Calculated properties

- (010) CoNiSi surface (#62), film thickness 7.3 Å: PBEsol work function 5.05 eV
- (110) FeCo2Ni3 surface (#99), film thickness 3.5 Å: PBEsol work function 4.84 eV
- Al2Ti (Fm-3m), (111) surface, 17.8 Å film: PBE work function 4.44 eV
- TiNiGe2 (Pmn21), (100) surface, 7.7 Å film: LDA work function 4.60 eV
- Mg, thin (10-11)-oriented layer, ~11 Å thick, outermost Mg replaced by Zn: PBE work function 3.75 eV
- OsRuAl4 (C2/m), (100) surface, 8.4 Å film: PBEsol work function 3.11 eV
- ZrSnS2Se2 (#10), 2D slab, 1L: LDA work function 6.26 eV
- (111) fluorite-type CoSi2 surface, film thickness 18.6 Å: PBE work function 5.10 eV; vs measured: CoSi2 (Fm-3m): work function = 4.55 eV (polycrystal)